{"formula": "SnTiSe₄", "sg": "P2/c", "case": "nanosheet, 1-layer", "xc": "rVV10", "cleavage energy [J/m2]": 0.40}
{"formula": "ThCaI₆", "sg": "C2/m", "case": "nanosheet, layer count 2", "xc": "r²SCAN+D3(BJ)", "cleavage energy [J/m2]": 0.19}